Relaxed structures from a DFT study of interstitial Ni at the 90° Shockley partial in Ge (Fd-3m)

They can include metastable forms and reference structures, such as a clean host or a free molecule. Learned potentials proposed many of the starting structures, and made any amorphous part.

The defect in the dipole's cell (Ge576Ni, charge -2), relaxed in r2SCAN:
577
Lattice="19.6782 -19.7375 0.0104 21.9969 19.7375 -0.0297 0 0 16.0607" pbc="T T T"
Ge 20.511 -16.855 0.019
Ge 22.791 -16.018 0.016
Ge 15.734 -13.568 0.012
Ge 22.699 -13.56 0.011
Ge 18.053 -12.74 0.015
Ge 24.977 -12.693 0.008
Ge 11.003 -10.306 0.018
Ge 18.021 -10.272 0.01
Ge 24.951 -10.25 0.004
Ge 20.343 -9.451 0.008
Ge 20.375 -6.988 0.008
Ge 27.272 -6.991 -0.006
Ge 8.61 -6.15 0.009
Ge 15.728 -6.163 0.002
Ge 22.699 -6.162 0.004
Ge 29.578 -6.186 0.017
Ge 8.525 -3.673 -0.001
Ge 15.831 -3.692 0.003
Ge 22.806 -3.7 0.005
Ge 29.614 -3.74 0.026
Ge 3.828 -2.88 0.022
Ge 18.203 -2.88 0.002
Ge 25.137 -2.874 -0.005
Ge 18.518 -0.427 0.011
Ge 1.139 0.416 0.043
Ge 20.851 0.418 -0.007
Ge 35.517 2.824 0.008
Ge 7.677 2.916 -0.005
Ge 21.152 2.871 0.001
Ge 14.358 3.019 0.016
Ge 23.502 3.697 -0.002
Ge 37.824 3.702 -0.003
Ge 16.66 3.764 0.001
Ge 30.645 6.075 0.017
Ge 16.724 6.2 0.003
Ge 23.616 6.16 -0.002
Ge 32.995 6.926 -0.009
Ge 19.028 7.009 -0.003
Ge 25.962 6.963 -0.003
Ge 25.986 9.434 -0.003
Ge 12.161 9.461 -0.015
Ge 19.048 9.458 -0.001
Ge 28.323 10.245 0.001
Ge 14.46 10.261 0.02
Ge 21.354 10.279 -0.006
Ge 21.315 12.735 -0.006
Ge 28.289 12.727 -0.008
Ge 16.718 13.516 -0.015
Ge 23.62 13.561 -0.01
Ge 23.522 16.022 -0.01
Ge 18.891 16.838 -0.013
Ge 3.501 -0.415 0.088
Ge 7.949 0.447 0.074
Ge 30.622 3.575 0.072
Ge 14.431 12.695 0.051
Ge 31.923 -2.97 0.153
Ge 13.922 0.641 0.274
Ge 32.484 -0.63 0.707
Ge 11.603 0.648 1.305
Ge 34.79 -0.624 1.756
Ge 11.045 3.001 1.841
Ge 12.195 -6.087 1.943
Ge 12.231 -3.581 1.875
Ge 24.339 0.407 1.941
Ge 8.72 7.068 1.937
Ge 17.046 -16.853 2.024
Ge 19.341 -16.017 2.026
Ge 19.236 -13.559 2.02
Ge 26.129 -13.527 1.999
Ge 14.501 -12.804 2.02
Ge 21.538 -12.733 2.016
Ge 14.499 -10.305 2.011
Ge 21.504 -10.275 2.012
Ge 28.38 -10.248 1.982
Ge 16.837 -9.468 2.02
Ge 30.693 -9.492 2.001
Ge 9.837 -9.443 2.027
Ge 23.807 -9.438 2.012
Ge 30.685 -7.073 2.008
Ge 16.873 -6.987 2.022
Ge 23.835 -6.987 2.011
Ge 9.841 -6.933 2.013
Ge 19.218 -6.172 2.017
Ge 26.145 -6.167 2.003
Ge 5.031 -3.693 2.035
Ge 19.325 -3.703 2.021
Ge 26.237 -3.713 2.005
Ge 35.219 -3.016 2.016
Ge 21.674 -2.874 2.009
Ge 28.549 -2.907 2.041
Ge 7.353 -2.83 2.044
Ge 14.675 -2.818 1.988
Ge 21.966 -0.419 1.992
Ge 28.807 -0.445 1.966
Ge 17.487 0.424 2.039
Ge 39.366 0.418 1.995
Ge 4.272 2.885 2.015
Ge 17.717 2.881 2.014
Ge 24.656 2.861 1.998
Ge 34.166 3.521 2.01
Ge 27.052 3.638 1.997
Ge 20.038 3.707 2.01
Ge 6.514 3.767 1.981
Ge 13.273 3.898 1.997
Ge 34.154 6.045 1.998
Ge 27.133 6.121 1.999
Ge 20.147 6.165 2.006
Ge 13.302 6.304 2.009
Ge 29.496 6.919 2.039
Ge 15.612 7.034 2.011
Ge 22.47 6.991 2.005
Ge 29.505 9.421 2.016
Ge 15.614 9.46 2.02
Ge 22.501 9.454 2.005
Ge 17.905 10.285 2.008
Ge 24.825 10.274 2.002
Ge 17.863 12.729 2.007
Ge 24.794 12.742 2.002
Ge 20.152 13.557 2.002
Ge 27.116 13.575 2.001
Ge 20.047 16.008 1.995
Ge 22.328 16.846 1.995
Ge 22.016 19.31 2.007
Ge 32.973 -6.279 2.101
Ge 15.174 -0.386 2.084
Ge 4.672 0.433 2.095
Ge 31.698 2.764 2.143
Ge 32.953 -3.856 2.157
Ge 7.085 -0.358 2.2
Ge 31.1 0.348 2.438
Ge 11.74 -0.359 3.609
Ge 11.128 -2.767 3.91
Ge 38.175 -0.433 3.95
Ge 27.669 0.383 3.949
Ge 35.764 0.355 3.854
Ge 9.89 3.853 3.863
Ge 9.876 6.276 3.921
Ge 20.521 -16.852 4.03
Ge 22.798 -16.012 4.03
Ge 15.725 -13.587 4.024
Ge 22.694 -13.561 4.023
Ge 18.046 -12.754 4.024
Ge 24.981 -12.729 4.017
Ge 11.003 -10.313 4.03
Ge 18.021 -10.286 4.022
Ge 24.941 -10.285 4.015
Ge 20.342 -9.462 4.019
Ge 27.233 -9.465 3.997
Ge 13.331 -9.436 4.011
Ge 20.376 -6.999 4.018
Ge 27.235 -7.037 4.008
Ge 13.349 -6.93 3.986
Ge 29.545 -6.304 4.011
Ge 22.695 -6.166 4.016
Ge 8.681 -6.059 4.032
Ge 15.71 -6.134 4.027
Ge 29.569 -3.898 4.025
Ge 15.786 -3.651 4.035
Ge 22.8 -3.708 4.012
Ge 8.668 -3.538 4.024
Ge 3.797 -2.891 4.034
Ge 18.18 -2.864 4.029
Ge 25.121 -2.882 4.007
Ge 3.471 -0.426 4.042
Ge 25.352 -0.425 3.988
Ge 1.143 0.421 4.021
Ge 20.866 0.417 4.032
Ge 28.169 2.818 4.044
Ge 35.482 2.827 3.995
Ge 14.294 2.908 3.982
Ge 21.162 2.873 4.014
Ge 7.626 3.014 4.015
Ge 16.606 3.712 4.018
Ge 23.51 3.696 4.005
Ge 37.807 3.681 3.992
Ge 16.701 6.167 4.02
Ge 23.625 6.164 4.006
Ge 32.996 6.914 4.02
Ge 19.01 6.987 4.014
Ge 25.972 6.973 4.006
Ge 12.163 7.071 4.014
Ge 19.036 9.44 4.014
Ge 12.156 9.489 4.02
Ge 26.004 9.454 4.005
Ge 14.472 10.237 4.036
Ge 21.341 10.27 4.014
Ge 28.342 10.293 4.016
Ge 21.302 12.728 4.012
Ge 28.336 12.788 4.005
Ge 16.718 13.527 4.028
Ge 23.607 13.551 4.008
Ge 23.499 16.009 4.004
Ge 18.897 16.85 4.004
Ge 36.328 -3.768 4.052
Ge 18.496 -0.41 4.085
Ge 14.033 0.446 4.063
Ge 30.638 6.072 4.083
Ge 14.453 12.655 4.068
Ge 31.798 -3 4.178
Ge 30.62 3.567 4.18
Ge 8.053 0.625 4.302
Ge 31.237 -0.648 4.733
Ge 10.362 0.639 5.345
Ge 28.913 -0.645 5.769
Ge 10.924 2.981 5.872
Ge 17.03 -16.861 6.03
Ge 19.33 -16.031 6.032
Ge 19.227 -13.57 6.035
Ge 26.125 -13.513 6.039
Ge 14.547 -12.75 6.031
Ge 21.53 -12.744 6.032
Ge 14.525 -10.27 6.016
Ge 21.493 -10.287 6.03
Ge 28.386 -10.261 6
Ge 16.857 -9.45 6.027
Ge 23.796 -9.459 6.022
Ge 30.685 -9.463 6.035
Ge 9.836 -9.449 6.039
Ge 16.889 -6.981 6.023
Ge 23.815 -7.011 6.024
Ge 30.679 -7.043 6.042
Ge 9.842 -6.944 6.033
Ge 19.23 -6.168 6.025
Ge 26.119 -6.206 6.016
Ge 12.19 -6.094 6.01
Ge 26.177 -3.769 6.019
Ge 5.014 -3.715 6.03
Ge 19.34 -3.707 6.023
Ge 12.219 -3.591 5.985
Ge 28.478 -3.025 6.006
Ge 21.686 -2.874 6.021
Ge 35.16 -2.911 6.034
Ge 7.316 -2.827 6.021
Ge 21.977 -0.421 6.031
Ge 34.886 -0.442 5.975
Ge 24.307 0.424 6.01
Ge 39.336 0.409 5.966
Ge 4.275 2.897 6.028
Ge 17.705 2.874 6.029
Ge 24.639 2.876 6.019
Ge 34.302 3.649 6.04
Ge 13.234 3.743 5.999
Ge 20.037 3.698 6.021
Ge 27.015 3.673 6.037
Ge 6.523 3.79 6.043
Ge 27.119 6.145 6.02
Ge 34.223 6.129 6.027
Ge 13.27 6.189 6.007
Ge 20.146 6.16 6.021
Ge 8.734 7.045 5.956
Ge 15.577 6.991 6.03
Ge 22.473 6.98 6.018
Ge 15.595 9.43 6.046
Ge 22.501 9.443 6.017
Ge 29.497 9.438 6.027
Ge 17.895 10.255 6.025
Ge 24.825 10.259 6.017
Ge 17.862 12.701 6.026
Ge 24.789 12.727 6.012
Ge 20.145 13.559 6.019
Ge 27.108 13.556 6.013
Ge 20.05 16.018 6.018
Ge 22.334 16.851 6.014
Ge 22.027 19.318 5.994
Ge 32.982 -6.279 6.076
Ge 32.952 -3.865 6.126
Ge 14.63 -2.815 6.068
Ge 6.804 -0.388 6.13
Ge 4.502 0.429 6.07
Ge 17.318 0.429 6.096
Ge 29.477 6.95 6.068
Ge 14.893 -0.347 6.203
Ge 31.957 2.828 6.2
Ge 32.613 0.41 6.429
Ge 10.229 -0.393 7.623
Ge 27.917 0.373 7.849
Ge 10.85 -2.806 7.917
Ge 9.891 3.842 7.913
Ge 20.511 -16.856 8.044
Ge 22.79 -16.02 8.044
Ge 15.745 -13.563 8.043
Ge 22.696 -13.562 8.04
Ge 18.058 -12.735 8.043
Ge 24.974 -12.697 8.037
Ge 11.006 -10.311 8.043
Ge 18.025 -10.268 8.04
Ge 24.946 -10.256 8.034
Ge 13.341 -9.46 8.026
Ge 20.345 -9.449 8.038
Ge 27.246 -9.44 8.007
Ge 13.377 -6.971 8
Ge 20.375 -6.987 8.038
Ge 27.262 -7.003 8.023
Ge 8.612 -6.151 8.041
Ge 15.73 -6.16 8.033
Ge 22.698 -6.163 8.033
Ge 29.567 -6.205 8.044
Ge 29.602 -3.768 8.046
Ge 36.302 -3.769 8.03
Ge 8.526 -3.674 8.03
Ge 15.833 -3.691 8.033
Ge 22.803 -3.701 8.034
Ge 18.205 -2.879 8.032
Ge 25.131 -2.875 8.023
Ge 18.52 -0.426 8.039
Ge 25.507 -0.429 7.952
Ge 38.307 -0.428 8.011
Ge 20.853 0.418 8.02
Ge 36 0.413 7.963
Ge 28.28 2.837 7.976
Ge 7.675 2.916 8.026
Ge 21.156 2.871 8.032
Ge 14.358 3.019 8.048
Ge 23.506 3.696 8.032
Ge 37.839 3.708 8.012
Ge 16.661 3.764 8.035
Ge 30.653 6.009 8.032
Ge 16.723 6.201 8.037
Ge 23.619 6.159 8.03
Ge 9.867 6.264 7.966
Ge 32.985 6.923 8.031
Ge 12.166 7.039 8.009
Ge 19.029 7.008 8.03
Ge 25.966 6.96 8.036
Ge 25.988 9.431 8.029
Ge 12.16 9.46 8.017
Ge 19.048 9.457 8.034
Ge 28.323 10.247 8.042
Ge 21.354 10.279 8.025
Ge 21.314 12.736 8.023
Ge 28.29 12.727 8.027
Ge 16.71 13.529 8.025
Ge 23.62 13.561 8.021
Ge 23.522 16.022 8.02
Ge 18.883 16.843 8.023
Ge 31.902 -2.996 8.141
Ge 3.828 -2.88 8.053
Ge 3.497 -0.415 8.115
Ge 1.133 0.415 8.066
Ge 7.95 0.447 8.104
Ge 35.535 2.864 8.063
Ge 14.459 10.26 8.053
Ge 14.428 12.692 8.087
Ge 13.923 0.641 8.306
Ge 30.729 3.5 8.266
Ge 32.372 -0.643 8.678
Ge 11.604 0.648 9.337
Ge 34.706 -0.555 9.797
Ge 12.232 -3.583 9.906
Ge 11.044 3.001 9.873
Ge 17.057 -16.852 10.043
Ge 19.236 -13.558 10.049
Ge 26.127 -13.527 10.03
Ge 14.511 -12.785 10.044
Ge 21.538 -12.734 10.046
Ge 14.512 -10.294 10.039
Ge 21.503 -10.277 10.042
Ge 28.378 -10.247 10.013
Ge 16.845 -9.456 10.05
Ge 30.691 -9.49 10.033
Ge 23.804 -9.443 10.043
Ge 30.682 -7.071 10.039
Ge 23.829 -6.993 10.041
Ge 9.843 -6.939 10.043
Ge 19.222 -6.166 10.048
Ge 26.137 -6.177 10.032
Ge 12.196 -6.089 9.973
Ge 26.224 -3.727 10.032
Ge 35.188 -2.96 10.049
Ge 21.676 -2.873 10.04
Ge 14.676 -2.819 10.018
Ge 28.706 -0.485 9.993
Ge 21.966 -0.418 10.021
Ge 24.335 0.409 9.967
Ge 39.373 0.419 10.026
Ge 4.267 2.885 10.046
Ge 17.721 2.88 10.046
Ge 24.676 2.86 10.024
Ge 34.023 3.542 9.953
Ge 27.08 3.617 10.011
Ge 20.043 3.704 10.041
Ge 6.511 3.768 10.012
Ge 13.272 3.899 10.028
Ge 27.151 6.104 10.027
Ge 34.184 6.05 10.019
Ge 20.15 6.163 10.038
Ge 13.301 6.305 10.041
Ge 15.611 7.037 10.045
Ge 22.473 6.989 10.036
Ge 8.718 7.069 9.968
Ge 29.513 9.397 10.045
Ge 22.503 9.452 10.035
Ge 17.903 10.287 10.04
Ge 24.827 10.272 10.033
Ge 17.86 12.732 10.039
Ge 24.796 12.741 10.032
Ge 20.151 13.555 10.03
Ge 27.117 13.574 10.034
Ge 20.049 16.004 10.022
Ge 22.328 16.847 10.024
Ge 22.018 19.31 10.033
Ge 19.347 -16.016 10.054
Ge 9.84 -9.45 10.055
Ge 16.879 -6.979 10.052
Ge 32.967 -6.264 10.128
Ge 5.032 -3.694 10.066
Ge 19.329 -3.7 10.051
Ge 28.536 -2.939 10.064
Ge 7.354 -2.83 10.075
Ge 15.177 -0.387 10.116
Ge 4.67 0.433 10.122
Ge 17.49 0.423 10.07
Ni 31.797 2.687 10.12
Ge 29.522 6.888 10.054
Ge 15.611 9.465 10.056
Ge 32.937 -3.84 10.17
Ge 7.084 -0.358 10.229
Ge 30.923 0.519 10.257
Ge 11.74 -0.36 11.64
Ge 32.993 1.524 11.577
Ge 11.128 -2.769 11.941
Ge 35.809 0.397 11.889
Ge 9.889 3.855 11.893
Ge 15.733 -13.577 12.048
Ge 24.98 -12.728 12.048
Ge 24.942 -10.283 12.046
Ge 27.234 -9.462 12.029
Ge 13.333 -9.437 12.037
Ge 20.377 -6.998 12.05
Ge 27.237 -7.034 12.039
Ge 13.35 -6.931 12.016
Ge 29.546 -6.296 12.043
Ge 22.695 -6.167 12.048
Ge 22.8 -3.71 12.044
Ge 25.12 -2.886 12.039
Ge 25.333 -0.43 12.02
Ge 38.207 -0.449 11.987
Ge 1.148 0.422 12.046
Ge 27.635 0.392 11.988
Ge 14.295 2.908 12.012
Ge 21.17 2.871 12.045
Ge 35.489 2.894 11.958
Ge 7.624 3.015 12.046
Ge 30.712 3.456 12.002
Ge 16.607 3.711 12.048
Ge 23.522 3.692 12.031
Ge 37.835 3.69 12.016
Ge 16.701 6.166 12.05
Ge 23.632 6.161 12.036
Ge 9.876 6.278 11.952
Ge 33.005 6.906 12.031
Ge 19.011 6.985 12.043
Ge 25.982 6.965 12.026
Ge 12.162 7.075 12.045
Ge 19.037 9.438 12.041
Ge 26.008 9.447 12.034
Ge 21.343 10.269 12.042
Ge 28.349 10.28 12.04
Ge 21.305 12.726 12.04
Ge 28.338 12.779 12.035
Ge 23.608 13.551 12.037
Ge 23.5 16.009 12.032
Ge 18.909 16.841 12.033
Ge 20.516 -16.852 12.063
Ge 22.794 -16.011 12.064
Ge 22.693 -13.56 12.055
Ge 18.052 -12.748 12.056
Ge 11.006 -10.321 12.058
Ge 18.025 -10.281 12.052
Ge 20.344 -9.459 12.051
Ge 8.682 -6.064 12.061
Ge 15.711 -6.133 12.057
Ge 29.577 -3.889 12.059
Ge 15.787 -3.651 12.066
Ge 36.324 -3.746 12.067
Ge 8.668 -3.541 12.055
Ge 3.798 -2.89 12.063
Ge 18.182 -2.864 12.06
Ge 3.474 -0.425 12.07
Ge 18.5 -0.411 12.117
Ge 14.034 0.445 12.094
Ge 20.872 0.416 12.065
Ge 28.216 2.81 12.062
Ge 30.675 5.992 12.081
Ge 12.155 9.494 12.052
Ge 14.467 10.255 12.07
Ge 14.445 12.678 12.101
Ge 16.713 13.544 12.053
Ge 31.801 -2.969 12.195
Ge 8.051 0.626 12.332
Ge 31.214 -0.606 12.673
Ge 10.361 0.639 13.375
Ge 28.914 -0.634 13.781
Ge 10.924 2.981 13.901
Ge 14.526 -10.269 14.044
Ge 28.388 -10.255 14.031
Ge 26.122 -6.202 14.048
Ge 12.189 -6.097 14.04
Ge 12.218 -3.593 14.016
Ge 28.487 -3.013 14.039
Ge 34.878 -0.425 13.995
Ge 24.31 0.422 14.049
Ge 39.367 0.41 13.989
Ge 13.234 3.743 14.028
Ge 20.039 3.697 14.048
Ge 27.025 3.669 14.036
Ge 27.122 6.139 14.048
Ge 34.227 6.133 14.047
Ge 13.27 6.189 14.036
Ge 20.147 6.16 14.05
Ge 8.735 7.049 13.987
Ge 22.474 6.979 14.044
Ge 22.502 9.443 14.046
Ge 17.895 10.255 14.049
Ge 24.827 10.258 14.043
Ge 17.864 12.7 14.044
Ge 24.79 12.727 14.041
Ge 20.149 13.553 14.049
Ge 27.109 13.556 14.04
Ge 20.056 16.008 14.046
Ge 22.338 16.85 14.043
Ge 22.049 19.319 14.028
Ge 17.024 -16.864 14.066
Ge 19.325 -16.03 14.071
Ge 19.227 -13.569 14.067
Ge 26.126 -13.51 14.07
Ge 14.549 -12.748 14.058
Ge 21.531 -12.743 14.065
Ge 21.494 -10.286 14.062
Ge 9.837 -9.457 14.064
Ge 23.797 -9.458 14.054
Ge 30.687 -9.454 14.067
Ge 16.858 -9.45 14.057
Ge 16.889 -6.98 14.053
Ge 23.818 -7.009 14.056
Ge 30.683 -7.033 14.074
Ge 9.841 -6.949 14.065
Ge 19.231 -6.168 14.056
Ge 32.979 -6.246 14.114
Ge 26.185 -3.766 14.051
Ge 5.014 -3.715 14.059
Ge 19.341 -3.707 14.055
Ge 21.687 -2.874 14.054
Ge 35.169 -2.897 14.059
Ge 7.316 -2.827 14.051
Ge 14.63 -2.817 14.099
Ge 21.979 -0.421 14.068
Ge 4.501 0.43 14.101
Ge 17.319 0.428 14.126
Ge 4.274 2.898 14.061
Ge 17.707 2.872 14.058
Ge 24.644 2.874 14.052
Ge 34.306 3.657 14.053
Ge 6.523 3.792 14.074
Ge 29.489 6.916 14.052
Ge 15.576 6.993 14.057
Ge 15.595 9.433 14.073
Ge 29.503 9.417 14.051
Ge 32.949 -3.821 14.16
Ge 6.804 -0.388 14.16
Ge 14.893 -0.348 14.234
Ge 31.943 2.822 14.163
Ge 32.574 0.388 14.469
Ge 10.227 -0.393 15.653
Ge 10.848 -2.806 15.947
Ge 27.947 0.349 15.887
Ge 9.892 3.842 15.942
Ge 27.252 -9.431 16.039
Ge 13.374 -6.973 16.032
Ge 36.315 -3.786 16.042
Ge 25.521 -0.428 15.991
Ge 38.335 -0.431 16.024
Ge 36.028 0.384 15.977
Ge 28.208 2.818 16.024
Ge 9.868 6.264 15.996
Ge 12.167 7.039 16.038
Ge 13.341 -9.462 16.054
